Simulation summary

Compound; Space group; Case; Functional; Remark; Result
Cr2FeAl; Pmmm; +1.2% biaxial strain in the (001) plane; PBEsol; doubtful; "longest distance from Al to its first shell of neighbours 2.929 Å; strain normal to the (001) plane -0.798 %"
AlBN₂; Pm; at p = 10 GPa; r²SCAN+rVV10; -; "longest distance from Al to its first shell of neighbours 1.815 Å; change in volume -17.33 %"
ordered AlAs₀.₇₅Sb₀.₂₅; Pmm2; biaxial ε∥ = -0.5%, (001) plane; r2SCAN; -; "longest distance from Al to its first shell of neighbours 2.635 Å; strain normal to the (001) plane 0.474 %"
AlInSbBi; Pmm2; -2.4% biaxial strain in the (010) plane; r2SCAN; -; "longest distance from Al to its first shell of neighbours 2.747 Å; strain normal to the (010) plane 1.568 %"
AlGa₂InSb₄; Amm2; biaxial ε∥ = -3%, (100) plane; r2SCAN; -; "longest distance from Al to its first shell of neighbours 2.692 Å; strain normal to the (100) plane 2.093 %"
AlBNP; Pmm2; -; r2SCAN; -; longest distance from Al to its first shell of neighbours 1.907 Å
ScAlN2; Pmc21; +1.5% uniaxial strain along [010], other dimensions held; PBEsol; doubtful; longest distance from Al to its first shell of neighbours 1.976 Å
GaAlNP; Pmc21; at 3 GPa; r2SCAN; -; "longest distance from Al to its first shell of neighbours 1.887 Å; change in volume -2.233 %"